Calculated properties

Formula & Symmetry & System & Functional & Remark & Result \\
\hline
FeRh3Al2 & P4/mmm & - & PBEsol & - & net spin moment 0.68 μ_B/atom \\
W4Ru & I4/m & - & HSE06 & - & density of states within about 0.2 eV of the Fermi energy 0.655 states/eV per atom \\
AgF$_{4}$Sb & No. 123 & - & PBEsol & - & theoretical lowest direct band-gap energy E$_{dir}$ 1.855 eV \\
Y5Si2O12 & C2/m & - & r2SCAN & - & frequency of the lowest Γ-point optical mode (negative values denote imaginary frequencies) 136.0 cm-1 \\
Al$_{2}$AsTi$_{6}$ & No. 189 & - & OFR2 & - & atomic volume 16.4 Å³/atom \\
AgInSe$_{4}$Si & No. 82 & - & PBEsol & doubtful & static k value 11.6 \\
AlAuNb & No. 187 & - & PBEsol+DMFT & - & largest persistent d-electron local moment in the paramagnet 0.211 μ_B; largest unscreened (instantaneous) d-shell local moment 1.795 μ_B; ratio of the quasiparticle effective mass to the band mass 1.169 \\
BaTe & Pm-3m & -1.5% biaxial strain in the (001) plane, other dimensions held & PBEsol & without LO-TO splitting & top zone-centre optical mode 80 cm-1 \\
AsFMgO$_{4}$Sr & No. 15 & - & SevenNet-l3i5 (machine-learned potential) & - & formation energy per atom -2.50 eV/atom \\
ZnMoN2 & P63/mmc & -1.5% biaxial strain in the (10-10) plane & HSE06 & - & theoretical electronic band gap 1.03 eV \\
AgZnVS4 & I-4 & - & PBEsol & - & crystal density 3.830 g/cm³; nearest-neighbor distance averaged over all atoms 2.223 angstrom; unit-cell edge length a 5.517 angstrom; lattice parameter c 10.04 angstrom; mean interatomic distance between sulfur and its 2 nearest neighbouring atoms 2.233 angstrom \\
Hf$_{2}$Ni$_{3}$Ru$_{3}$Zr$_{4}$ & No. 139 & - & r2SCAN & - & density of states within about 0.4 eV of the Fermi energy 0.776 states/eV per atom; maximum zone-centre vibrational frequency of the computational cell 215.1 cm-1 \\
BaSe$_{3}$Zr & No. 65 & constrained to the BaZrS$_{3}$ lattice & r2SCAN & - & nearest-neighbor distance averaged over all atoms 2.713 angstrom; avg. NN distance at the Se site (2 neighbors) 2.574 angstrom \\
AgGaMg$_{2}$Te$_{4}$ & No. 121 & - & HSEsol+SOC & - & theoretical lowest direct band-gap energy E$_{dir}$ 1.790 eV \\
Sc$_{2}$SeTe & No. 166 & - & PBEsol & - & frequency of the lowest Γ-point optical mode (negative values denote imaginary frequencies) 123.1 cm-1; phonon resistivity ρ$_{ph}$ perpendicular to c at T = 300 K 42.48 uOhm cm; c-axis electron-phonon resistivity at 300 K 136.2 uOhm cm; electron-phonon coupling constant λ 0.416; mean free path of electrons at 300 K 4.233 nm \\
F$_{2}$K & No. 166 & - & HSE06 & - & theoretical lowest direct band-gap energy E$_{dir}$ 2.670 eV \\
SrIrRhO6 & P312 & - & LDA & doubtful & formation energy per atom -1.63 eV/atom \\
Au$_{2}$BaSb$_{2}$ & No. 11 & - & PBEsol & without LO-TO splitting & top zone-centre optical mode 160 cm-1 \\
GaOSc$_{2}$Y & No. 123 & - & AM05 & - & atomic volume 17.4 Å³/atom \\
Cu$_{2}$GaInO$_{4}$ & No. 58 & - & r2SCAN & - & atomic volume 12.2 Å³/atom \\
NbNi2Ga & P4/mmm & - & LDA & - & formation energy per atom -0.36 eV/atom \\
CaGa$_{2}$P$_{4}$Si & No. 121 & - & PBEsol & - & electron band mass 0.11 m_0 \\
TiPd2 & Immm & - & PBEsol & - & formation energy per atom -0.65 eV/atom \\
Al$_{4}$CuRh$_{3}$ & No. 123 & - & SevenNet-0 (machine-learned potential) & - & frequency of the lowest Γ-point optical mode (negative values denote imaginary frequencies) 63.82 cm-1 \\